[LDA] SnZrS2Se2 in Pm, no. 6, ε_biax = +2.4% in the (100) plane: total energy per atom referenced to zero strain = 8.620 meV/atom, avg. in-plane stress (+ = tension) = 2.406 GPa
[PET-MAD-S 1.6 (machine-learned potential)] Nb2SrBa3O9 in P-3m1, no. 164, +3% biaxial strain in (0001), no Poisson relaxation: total energy per atom referenced to zero strain = 20.75 meV/atom, avg. in-plane stress (+ = tension) = 6.599 GPa
[r²SCAN] SnPbSTe in Pmm2, no. 25, ε_biax = -0.5% in the (001) plane: total energy per atom referenced to zero strain = 0.428 meV/atom, avg. in-plane stress (+ = tension) = -0.426 GPa
[CHGNet 0.3.0 (machine-learned potential)] ScGaIn2N4 in I-4, no. 82, +2.4% biaxial strain in (100), no Poisson relaxation: total energy per atom referenced to zero strain = 11.86 meV/atom, avg. in-plane stress (+ = tension) = 5.335 GPa
[PET-OMat-S (machine-learned potential)] HfAuGa in P-6m2, +4.5% biaxial strain in the (0001) plane (remark: doubtful): total energy per atom referenced to zero strain = 31.24 meV/atom, avg. in-plane stress (+ = tension) = 7.031 GPa
[GGA-PBEsol] Zr3Ge3N8 in R3, no. 146, ε_biax = -2% in the (0001) plane: total energy per atom referenced to zero strain = 9.278 meV/atom, avg. in-plane stress (+ = tension) = -6.008 GPa
[GGA-PBE] pyrochlore yttrium hafnate, uniaxial [001] strain of -2%: total energy per atom referenced to zero strain = 4.443 meV/atom, uniaxial stress σ (positive in tension) = -5.229 GPa